Computed values

Task: estimate the DFT-PBEsol result for orthorhombic Ru$_4$NiCu$_3$Al$_8$ (Amm2, orthorhombic).
Answer: average volume per atom 12.9 Å^3/atom

Task: estimate the DFT-r2SCAN result for cubic TiTaNbCo (F$\bar{4}$3m, cubic).
Answer: average volume per atom 15.3 Å^3/atom

Q: What does DFT-r2SCAN give for rhombohedral Sr$_4$Pd$_2$Au (R$\bar{3}$m, rhombohedral)?
A: The heat of formation is -0.56 eV per atom.

Q: What does PET-MAD-S 1.6+D3(BJ) (machine-learned potential) give for trigonal ordered Mg$_{0.25}$Zn$_{0.75}$S$_{0.75}$Te$_{0.25}$ (P3m1, trigonal)?
A: The heat of formation is -1.04 eV per atom.

Task: estimate the PET-OMat-S (machine-learned potential) result for orthorhombic UGe$_2$ (uranium digermanide) (Cmmm, orthorhombic) (+1.5% (100) biaxial strain).
Answer: elastic strain energy 3.510 meV per atom and mean in-plane stress σ$_∥$ (positive = tensile) 1.879 GPa

Q: What does DFT-PBEsol give for Ti2Co3Al (Cmmm)?
A: The density of states N(E) averaged over approximately E$_F$ ± 0.2 eV is 0.735 states/eV per atom, the DOS spin polarization near E$_F$ is 21.87 % and the highest spin magnetic moment among all atomic sites is 0.637 μB.

Task: estimate the DFT-r2SCAN result for hexagonal Ru$_9$Pt (P$\bar{6}$m2, hexagonal) (P = 2.5 GPa).
Answer: a-axis length 2.708 Å, cell length c 21.47 Å, crystal density 13.45 g/cm³, nearest-neighbor distance averaged over all atoms 2.625 Å, shortest Pt nearest-neighbour distance 2.708 Å and maximum distance from Pt to its first-shell neighbors 2.769 Å

Q: What does DFT-PBEsol give for trigonal TiWN$_2$ (P3m1, trigonal) (uniaxial strain ∥ [1$\bar{1}$00]: -0.8%)?
A: The a-axis length is 3.035 Å, the cell length c is 11.66 Å, the crystal density is 9.216 g/cm³, the nearest-neighbor distance averaged over all atoms is 1.942 Å, the shortest W nearest-neighbour distance is 1.938 Å and the maximum distance from W to its first-shell neighbors is 2.087 Å.